DFT results

* C₄Nb₄V [I4/m]: r2SCAN-L (remark: doubtful: it includes the strain energy of another functional's geometry) formation energy from the elements -0.65 eV/atom
* Bi₂KNbO₆ [C2/m]: PBEsol formation energy from the elements -1.94 eV/atom
* BC₂Sc₂Ta₂ [P1]: r2SCAN+SOC (remark: doubtful: it includes the strain energy of another functional's geometry) formation energy from the elements -0.61 eV/atom
* Zr4MoN5 [R-3m]: PBEsol formation energy from the elements -1.63 eV/atom
* Au₃Ca₂Cd₂Pd [P3m1]: MACE-MPA-0 (machine-learned potential) formation energy from the elements -0.60 eV/atom
* BrF₃PdTl₂ [Amm2]: LDA (remark: doubtful: it includes the strain energy of another functional's geometry) formation energy from the elements -1.42 eV/atom
* ordered In₂.₅Ga₀.₅Se₄ [I4̄]: WC (remark: doubtful: it includes the strain energy of another functional's geometry) formation energy from the elements -0.49 eV/atom
* Nb2Se [P4/nmm]: SOGGA (remark: doubtful: it includes the strain energy of another functional's geometry) formation energy from the elements -0.57 eV/atom
* CoCu₄Hf [F4̄3m]: MS1 (remark: doubtful: it includes the strain energy of another functional's geometry) formation energy from the elements -0.17 eV/atom
* 1T-NbSe2 [P-3m1]: r2SCAN-L (remark: doubtful: it includes the strain energy of another functional's geometry) formation energy from the elements -0.91 eV/atom
* Cd₃MgS₂Te₂ [R3m]: AM05 (remark: doubtful: it includes the strain energy of another functional's geometry) formation energy from the elements -0.57 eV/atom
* COSc₂ [R3̄m]: PBEsol formation energy from the elements -1.86 eV/atom
* Br₂ClNa₃ [P3̄m1]: LDA (remark: doubtful: it includes the strain energy of another functional's geometry) formation energy from the elements -1.84 eV/atom
* Cs2PbCl2At2 [I4/mmm]: r2SCAN formation energy from the elements -1.69 eV/atom
* Ag₂CaO₄Sr [C2/c]: r2SCAN formation energy from the elements -1.72 eV/atom
* EuGa₆Ni [P4/mmm]: optPBE-vdW formation energy from the elements -0.40 eV/atom
* Zr3Cu [Pm-3m]: optB88-vdW formation energy from the elements 0.01 eV/atom
* AgNaTe [Cmme]: r2SCAN (remark: doubtful: it includes the strain energy of another functional's geometry) formation energy from the elements -0.53 eV/atom
* Nb₅Rh [C2/m]: MACE-MPA-0 (machine-learned potential) formation energy from the elements -0.18 eV/atom
* Sr2Sc2O5 [C2/m]: r2SCAN+rVV10 (remark: doubtful: it includes the strain energy of another functional's geometry) formation energy from the elements -3.49 eV/atom
* Cu₄Ni₅Rh [P4/mmm]: PET-OMat-S (machine-learned potential) formation energy from the elements 0.04 eV/atom
* Ga₂LaMg₅ [Immm]: SevenNet-0 (machine-learned potential) formation energy from the elements -0.25 eV/atom
* Co4Cu5Ni [P2/m]: PET-OMat-S (machine-learned potential) formation energy from the elements 0.15 eV/atom
* GeK₂PbS₄Sn [Cm]: PBEsol formation energy from the elements -0.71 eV/atom
* Mg2Hg3SeTe4 [Immm]: r2SCAN formation energy from the elements -0.44 eV/atom
* AlO₂SY [P4mm]: SevenNet-l3i5 (machine-learned potential) formation energy from the elements -2.76 eV/atom
* Ag₂PtY₃ [P4/mmm]: r2SCAN formation energy from the elements -0.68 eV/atom
* NbMoCdC [P-3m1]: r2SCAN formation energy from the elements -0.20 eV/atom
* Pd₆Si [P4/mmm]: PET-OMat-S (machine-learned potential) formation energy from the elements -0.35 eV/atom
* Hf2Cu2SnSiAs2 [P-4m2]: r2SCAN+SOC formation energy from the elements -0.46 eV/atom
* HgSe₂Te₃Zn₄ [R3m]: SOGGA (remark: doubtful: it includes the strain energy of another functional's geometry) formation energy from the elements -0.34 eV/atom
* Ni8Sb2P [C2/m]: PET-OMat-S (machine-learned potential) formation energy from the elements -0.22 eV/atom